First-principles data

amorphous ZrO2 between TiN(001) electrodes with 5.2 more O per nm², Zr atom (bonded to 5 O at 2.06 to 2.33 Å and 2 N at 2.09 to 2.73 Å; bonded to the added N; 2.7 Å into the amorphous ZrO2 from the electrode's outer plane) at N on O's site (2.0 Å into the amorphous ZrO2 from the electrode's outer plane) in a stack by PBEsol ΔSCF on r2SCAN geometries (remark: atoms' shifts narrowly missed their lab check; one small model of the interface; the oxide's binding energies are probably too high) → Zr 3d chemical shift with respect to ZrF₄ vapour (solid's binding energy from the Fermi level, vapour's from the vacuum level) -9.36 eV